First-principles data

crystal & space group & system & theory & remark & HSE06+TS exfoliation energy [meV/Å²] \\
\hline
orthorhombic NaOH & - & scheme: MBD-FI, parts: layers & HSE06+TS (on r2SCAN+rVV10's structures) & unreliable with an alkali metal & 87.4 \\
AlWO$_3$(OH)$_3$ & No. 173 & scheme: MBD-FI, parts: layers & HSE06+TS (on r2SCAN+rVV10's structures) & - & 71.2 \\
Cs$_{12}$O$_3$Te$_2$ & No. 166 & scheme: MBD-FI, parts: layers & HSE06+TS (on r2SCAN+rVV10's structures) & unreliable with an alkali metal & 53.5 \\
CoHPO$_3$·H$_2$O & No. 40 & scheme: MBD-FI, parts: layers & HSE06+TS (on r2SCAN+U+rVV10's structures) & - & 17.6 \\
SbPO4 & P21/m & scheme: MBD-FI, parts: layers & HSE06+TS (on r2SCAN+rVV10's structures) & - & 27.2 \\
Ge$_2$Si$_5$H$_2$ & No. 8 & scheme: MBD-FI, parts: layers & HSE06+TS (on r2SCAN+D4's structures) & - & 7.7 \\
GaGe$_2$Si$_{15}$Te$_2$ & No. 36 & scheme: MBD-FI, parts: layers & HSE06+TS (on r2SCAN+D4's structures) & - & 19.3 \\
V$_2$O$_5$ & No. 62 & scheme: MBD-FI, parts: layers & HSE06+TS (on r2SCAN+U+rVV10's structures) & - & 28.7 \\
GeSeS & No. 15 & scheme: MBD-FI, parts: layers & HSE06+TS (on r2SCAN+D4's structures) & - & 14.0 \\
HfSe$_5$ & No. 63 & scheme: MBD-FI, parts: layers & HSE06+TS (on r2SCAN+D4's structures) & - & 18.4 \\
Cu(NO$_3$)$_2$ & No. 14 & scheme: MBD-FI, parts: layers & HSE06+TS (on r2SCAN+U+rVV10's structures) & - & 14.2 \\
Ca$_8$(HTe)(OH)$_{15}$ & No. 8 & scheme: MBD-FI, parts: layers & HSE06+TS (on r2SCAN+rVV10's structures) & - & 30.6 \\